1. NbCo3NiAg (Cc, #9): r2SCAN (remark: doubtful) energy difference ΔE with respect to the R3m ordered configuration 6.465 meV/atom
2. TaTiNbW4Cr (R-3m, #166), R-3m order with 100% unlike pairs: AM05 (remark: doubtful: it includes the strain energy of another functional's geometry) energy difference ΔE with respect to the R3m ordered configuration -0.334 meV/atom
3. ordered Hg0.5Zn0.5Se (Ima2, #46): vdW-DF-cx (remark: doubtful: it includes the strain energy of another functional's geometry) energy difference ΔE with respect to the R3m ordered configuration -6.401 meV/atom
4. ordered Mo0.75W0.25Se2 (Pm, #6): GFN1-xTB (tight binding) (remark: doubtful: it relaxed to a cell whose proportions differ from the given one's by over 8%) energy difference ΔE with respect to the R3m ordered configuration -0.061 meV/atom
5. RaSrSTe (P2/m, #10), Pm order with 67% unlike pairs: r2SCAN+SOC (remark: doubtful: it includes the strain energy of another functional's geometry) energy difference ΔE with respect to the R3m ordered configuration 40.09 meV/atom
6. ZrTaCoNi3 (Cm), Cm order with 33% unlike pairs: EAM (force field) energy difference ΔE with respect to the R3m ordered configuration -0.133 meV/atom
7. BaSr3O3 (Ima2, #46): r2SCAN energy difference ΔE with respect to the R3m ordered configuration 3.368 meV/atom
8. Pb3MgSnSe5 (R-3m, #166), R-3m order with 0% unlike pairs: PET-OMat-S (machine-learned potential) energy difference ΔE with respect to the R3m ordered configuration -1.399 meV/atom
9. Ti2Ta2Ru2Co3Ni3 (P1, #1): HSE06 (remark: doubtful: it includes the strain energy of another functional's geometry) energy difference ΔE with respect to the R3m ordered configuration -11.94 meV/atom
10. In2AsSb (F-43m): PBEsol energy difference ΔE with respect to the R3m ordered configuration 0.059 meV/atom
11. AISe (P1, #1): r2SCAN (remark: doubtful: it includes the strain energy of another functional's geometry) energy difference ΔE with respect to the R3m ordered configuration -31.39 meV/atom
12. K3TaSeTe3 (Cm), Cm order with 50% unlike pairs: r2SCAN energy difference ΔE with respect to the R3m ordered configuration -0.155 meV/atom